Simulation summary

amorphous indium zinc oxide with an atomic In:Zn ratio of 2:1, O atom (neighbours In at 2.14 Å (which has 5 O), In at 2.16 Å (5 O), In at 2.30 Å (6 O), In at 2.33 Å (6 O)), defect-free, quenched sample 7, 1 eV broadening, energy scale calibrated to ZnO's measured peak by LAK with a full core hole on r2SCAN geometries (remark: not checked against measurements; a learned potential made the glass) => oxygen K-edge photoabsorption cross section at peak 1 of 2 1.11 Mb, O K-edge XAS peak cross-section (peak 2 of 2) 0.69 Mb